According to RPA@r2SCAN, Mg<sub>2</sub>CoAl (#194) has an E<sub>form</sub> of -0.04 eV atom⁻¹.

According to PET-OMat-S (machine-learned potential), Pd<sub>4</sub>In<sub>3</sub>Sn<sub>3</sub> (#2) has a V/N of 21.2 Å³/atom.